Calculated properties

(112̄0)-oriented BaMnPtO₆ surface (space group P312), thickness t = 5.1 Å by HSE06 hybrid DFT (remark: doubtful: the cells may be in different spin or electronic states, so their differences needn't come from the stated change) -> electron affinity 5.31 eV
Cs2CrF6 (space group Fm-3m), (110) surface, 12.6 Å film by N12-SX -> electron affinity 5.40 eV
lanthanum titanium trioxide (LaTiO₃) (space group C2/m), (001) surface plane, thickness t = 5.8 Å by r2SCAN meta-GGA -> electron affinity 2.43 eV
(001)-oriented Y₂SnTe₄ surface (space group C2/m), thickness t = 20.3 Å by rev-vdW-DF2 -> electron affinity 4.58 eV
(112̄0)-oriented Ga₃AlPSb₃ surface (space group P3m1), thickness t = 6.3 Å by HISS+SOC (remark: doubtful: this k-mesh is coarse for a metal) -> electron affinity 4.40 eV
Sb4STe5 (space group Cm), sheet, 2 layers by DFT (PBEsol) (remark: doubtful) -> electron affinity 4.31 eV
(112̄0)-oriented LiAuH₂ surface (space group R3̄m), thickness t = 11.0 Å by r2SCAN meta-GGA (remark: doubtful: the k-points may have missed a band edge, or a crossing of bands) -> electron affinity 3.66 eV
(112̄0)-oriented rhombohedral barium bismuthate surface, thickness t = 6.2 Å by vdW-DF2 -> electron affinity 4.57 eV
ordered MoSe₀.₅Te₁.₅ (space group C2/m), atomically thin sheet, 2-layer slab by r2SCAN meta-GGA -> electron affinity 4.09 eV
magnesium telluride (MgTe) (space group P4₂/mnm), (100) surface plane, thickness t = 7.8 Å by WC -> electron affinity 3.17 eV
InAl3AsSb3 (space group Cm), (010) surface, 4.3 Å film by DFT-LDA -> electron affinity 3.84 eV
zinc selenide (ZnSe) (space group R3m), (112̄0) surface plane, thickness t = 10.0 Å by HISS -> electron affinity 3.39 eV; vs experimental value: ZnSe (cubic, F-43m): electron affinity 4.09 eV
(100)-oriented Ag₂GaBS₄ surface (space group I4̄), thickness t = 5.5 Å by r²SCAN+rVV10 -> electron affinity 3.79 eV
KBaHgSb (space group F-43m), (110) surface, 11.6 Å film by HSE06 hybrid DFT -> electron affinity 1.99 eV
RhSbSe₄, P incorporated on the Se sublattice (next to 1 Rh and 2 Sb) in a sheet, 1 in every 24 substituted by HSE06 hybrid DFT -> electron affinity 5.36 eV
Ge (space group P42/mnm), (101) surface, 9.7 Å film, hydrogen-capped by HSE06 hybrid DFT -> electron affinity 3.26 eV
Ca5As4P4 (space group C2/m), (010) surface, 12.1 Å film by HISS -> electron affinity 2.02 eV
(110)-oriented Ba₂Ir₃O₈ surface (space group C2/m), thickness t = 11.1 Å by r²SCAN+D3(BJ)-ATM -> electron affinity 3.45 eV
PdP₂S₆ (space group C2), atomically thin sheet, 3-layer slab by rev-vdW-DF2 -> electron affinity 5.57 eV
(100)-oriented RbLiZnO₂ surface (space group I4̄m2), thickness t = 3.5 Å by r²SCAN+D3(BJ) -> electron affinity 1.69 eV
(010)-oriented In₂GaAlSe₆ surface (space group C2/c), thickness t = 8.2 Å by r²SCAN+rVV10 -> electron affinity 5.03 eV
Hg2Zn3S5 (space group Imm2), (100) surface, 5.9 Å film by r2SCAN meta-GGA -> electron affinity 4.12 eV
CdZn₂Se₃ (space group P2₁/m), atomically thin sheet, 2-layer slab by rVV10 -> electron affinity 4.43 eV
SiAsS (space group P1̄), atomically thin sheet, 2-layer slab by r²SCAN+D3(BJ) -> electron affinity 3.80 eV